Simulation summary

Formula & Symmetry & Method & Magnetization M [μB per atom] \\
\hline
Lu7Pt3 & P6_3mc & r2SCAN & 0.17 \\